When 2H-stacked MoTe2 (P63/mmc) in which rhenium substitutes for 3.12% of the molybdenum atoms (impurity density 4.1×10²⁰ cm⁻³) (bulk layered host, neutral dopants in periodic supercell geometry, lattice held at undoped r2SCAN+rVV10 values, site sym. mm2, w/o SOC) is calculated with TASK on r2SCAN+rVV10 geometries (remark: not checked against measurements; another form is close in energy, and other methods may prefer it), the CBM weight on Re is 4.9 % and the minority-spin CBM minus majority-spin CBM is 0.015 eV.